First-principles data

MgMnVTe3 in P-6c2, double counting: following, kelvin: 300; PBEsol+DMFT at 300 K, paramagnetic; PM-state E$_{gap}$ (DMFT) 0.6 eV; DMFT long-time local moment along one axis in the paramagnetic state, maximum over sites 4.8 μB; highest DMFT-calculated instantaneous local moment along the quantization axis 4.78 μB
Cs$_{2}$NaVO$_{4}$ in P2$_{1}$/m; PBE; mass density 4.13 g/cm³; decomposition energy ΔE$_{d}$ (compound minus competing phases) -42 meV atom⁻¹; cohesive energy (E$_{coh}$) 4.73 eV/atom
Lu$_{3}$Pt$_{3}$AlSi$_{2}$ in P$\bar{6}$2m; r2SCAN; mass density 12.54 g/cm³; decomposition energy ΔE$_{d}$ (compound minus competing phases) 52 meV atom⁻¹; cohesive energy (E$_{coh}$) 5.98 eV/atom; D(E$_{F}$) 0.37 per eV per atom
P4O8 in C2/c; rev-vdW-DF2; theoretical E$_{g}$ (direct) 4.30 eV
Sc3B3C7 in Pm; PBE; atomic volume 9 Å3/atom
K$_{2}$Na$_{13}$Bi$_{5}$ in Immm; r²SCAN+rVV10; magnetic moment per atom 0.0 μB per atom
Y$_{2}$Ir$_{5}$B$_{4}$ in Cmmm; r2SCAN; modulus of elasticity in shear 113 GPa; modulus of elasticity 288 GPa
Ca$_{3}$YSb$_{3}$ in C2; r²SCAN+rVV10; atomic volume 29 Å3/atom